Within detailed balance with unit sticking on optB88-vdW//rev-vdW-DF2, Rh(CH2CHCH2)(CO)2 on Rh(211) (remark: the same calculation in rev-vdW-DF2 missed its lab check on binding energies) is found to have a common logarithm of the desorption rate coefficient k_des in s⁻¹ at 200 °C of -25.9, a common logarithm of the desorption rate coefficient k_des in s⁻¹ at 300 °C of -18.2 and a common logarithm of the desorption rate coefficient k_des in s⁻¹ at 400 °C of -12.8.
Within detailed balance with unit sticking on optB88-vdW//rev-vdW-DF2, ZnF2 on W(110) (remark: the same calculation in rev-vdW-DF2 missed its lab check on binding energies; an adsorbate has partly split; some starts fell apart, so it may be short-lived) is found to have a common logarithm of the desorption rate coefficient k_des in s⁻¹ at 200 °C of -13.8, a common logarithm of the desorption rate coefficient k_des in s⁻¹ at 300 °C of -8.9 and a common logarithm of the desorption rate coefficient k_des in s⁻¹ at 400 °C of -5.4.
Within detailed balance with unit sticking on optB88-vdW//rev-vdW-DF2, HI on Mo(110) (remark: the same calculation in rev-vdW-DF2 missed its lab check on binding energies; some starts fell apart, so it may be short-lived) is found to have a common logarithm of the desorption rate coefficient k_des in s⁻¹ at 200 °C of 6.1, a common logarithm of the desorption rate coefficient k_des in s⁻¹ at 300 °C of 7.6 and a common logarithm of the desorption rate coefficient k_des in s⁻¹ at 400 °C of 8.7.
Within detailed balance with unit sticking on optB88-vdW//rev-vdW-DF2, AlCl3 on Ir(111) (remark: the same calculation in rev-vdW-DF2 missed its lab check on binding energies) is found to have a common logarithm of the desorption rate coefficient k_des in s⁻¹ at 200 °C of -4.2, a common logarithm of the desorption rate coefficient k_des in s⁻¹ at 300 °C of -0.6 and a common logarithm of the desorption rate coefficient k_des in s⁻¹ at 400 °C of 1.9.
Within detailed balance with unit sticking on r²SCAN+rVV10//rev-vdW-DF2, HCN adsorbed on Al-terminated γ-TiAl(110) (remark: the same calculation in rev-vdW-DF2 missed its lab check on binding energies; the slab's lower magnetic state isn't used) is found to have a common logarithm of the desorption rate coefficient k_des in s⁻¹ at 200 °C of -10.5, a common logarithm of the desorption rate coefficient k_des in s⁻¹ at 300 °C of -5.7 and a common logarithm of the desorption rate coefficient k_des in s⁻¹ at 400 °C of -2.4.
Within detailed balance with unit sticking on rev-vdW-DF2, the AlCl adsorbate on the Al/Co-terminated CoAl(110) facet (remark: this method missed its lab check on binding energies) is found to have a common logarithm of the desorption rate coefficient k_des in s⁻¹ at 200 °C of -15.3, a common logarithm of the desorption rate coefficient k_des in s⁻¹ at 300 °C of -9.9 and a common logarithm of the desorption rate coefficient k_des in s⁻¹ at 400 °C of -6.1.
the C6H6 adsorbate on the N/Ti-terminated TiN(100) facet was studied in detailed balance with unit sticking on rev-vdW-DF2 (remark: this method missed its lab check on binding energies), where its common logarithm of the desorption rate coefficient k_des in s⁻¹ at 200 °C equals 9.1, its common logarithm of the desorption rate coefficient k_des in s⁻¹ at 300 °C equals 10.1 and its common logarithm of the desorption rate coefficient k_des in s⁻¹ at 400 °C equals 10.8.
the AlFI2 adsorbate on the Al/Rh-terminated RhAl(110) facet was studied in detailed balance with unit sticking on r²SCAN+rVV10//rev-vdW-DF2 (remark: the same calculation in rev-vdW-DF2 missed its lab check on binding energies; a bond is so stretched that an adsorbate may be little more than its pieces; some starts fell apart, so it may be short-lived), where its common logarithm of the desorption rate coefficient k_des in s⁻¹ at 200 °C equals -19.4, its common logarithm of the desorption rate coefficient k_des in s⁻¹ at 300 °C equals -13.1 and its common logarithm of the desorption rate coefficient k_des in s⁻¹ at 400 °C equals -8.7.
C2H4 adsorbed on the Mo/N-terminated (001) surface of β-Mo2N was studied in detailed balance with unit sticking on r²SCAN+rVV10//rev-vdW-DF2 (remark: the same calculation in rev-vdW-DF2 missed its lab check on binding energies), where its common logarithm of the desorption rate coefficient k_des in s⁻¹ at 200 °C equals -1.6, its common logarithm of the desorption rate coefficient k_des in s⁻¹ at 300 °C equals 1.5 and its common logarithm of the desorption rate coefficient k_des in s⁻¹ at 400 °C equals 3.8.
CpH adsorbed on Si-terminated Mo3Si(110) was studied in detailed balance with unit sticking on rev-vdW-DF2 (remark: this method missed its lab check on binding energies), where its common logarithm of the desorption rate coefficient k_des in s⁻¹ at 200 °C equals 4.8, its common logarithm of the desorption rate coefficient k_des in s⁻¹ at 300 °C equals 7.1 and its common logarithm of the desorption rate coefficient k_des in s⁻¹ at 400 °C equals 8.8.
Ru(EtCp)2 adsorbed on Ru/Si-terminated CsCl-type RuSi(110) was studied in detailed balance with unit sticking on optB88-vdW//rev-vdW-DF2 (remark: the same calculation in rev-vdW-DF2 missed its lab check on binding energies), where its common logarithm of the desorption rate coefficient k_des in s⁻¹ at 200 °C equals 7.1, its common logarithm of the desorption rate coefficient k_des in s⁻¹ at 300 °C equals 8.9 and its common logarithm of the desorption rate coefficient k_des in s⁻¹ at 400 °C equals 10.1.
Within detailed balance with unit sticking on rev-vdW-DF2, TiI3 adsorbed on the (110) facet of Al3Ti with Al as the terminating layer (remark: this method missed its lab check on binding energies) is found to have a common logarithm of the desorption rate coefficient k_des in s⁻¹ at 200 °C of -13.7, a common logarithm of the desorption rate coefficient k_des in s⁻¹ at 300 °C of -8.3 and a common logarithm of the desorption rate coefficient k_des in s⁻¹ at 400 °C of -4.5.
Within detailed balance with unit sticking on rev-vdW-DF2, O2 on Ru(10-15) (remark: this method missed its lab check on binding energies; some starts fell apart, so it may be short-lived) is found to have a common logarithm of the desorption rate coefficient k_des in s⁻¹ at 200 °C of -13.4, a common logarithm of the desorption rate coefficient k_des in s⁻¹ at 300 °C of -8.3 and a common logarithm of the desorption rate coefficient k_des in s⁻¹ at 400 °C of -4.7.
the SiClF3/TiSi2(021) adsorption system (C49 phase, Si outermost layer, axes ordered a < c < b) was studied in detailed balance with unit sticking on optB88-vdW//rev-vdW-DF2 (remark: the same calculation in rev-vdW-DF2 missed its lab check on binding energies), where its common logarithm of the desorption rate coefficient k_des in s⁻¹ at 200 °C equals 12.8, its common logarithm of the desorption rate coefficient k_des in s⁻¹ at 300 °C equals 13.2 and its common logarithm of the desorption rate coefficient k_des in s⁻¹ at 400 °C equals 13.4.
WCl3 on Si-terminated tetragonal WSi2(112) was studied in detailed balance with unit sticking on r²SCAN+rVV10//rev-vdW-DF2 (remark: the same calculation in rev-vdW-DF2 missed its lab check on binding energies), where its common logarithm of the desorption rate coefficient k_des in s⁻¹ at 200 °C equals -37.9, its common logarithm of the desorption rate coefficient k_des in s⁻¹ at 300 °C equals -28.2 and its common logarithm of the desorption rate coefficient k_des in s⁻¹ at 400 °C equals -21.4.
Co(CO)3(NO) adsorbed on the (111) facet of CoSi2 with Si as the terminating layer was studied in detailed balance with unit sticking on r²SCAN+rVV10//rev-vdW-DF2 (remark: the same calculation in rev-vdW-DF2 missed its lab check on binding energies), where its common logarithm of the desorption rate coefficient k_des in s⁻¹ at 200 °C equals 12.4, its common logarithm of the desorption rate coefficient k_des in s⁻¹ at 300 °C equals 13.1 and its common logarithm of the desorption rate coefficient k_des in s⁻¹ at 400 °C equals 13.5.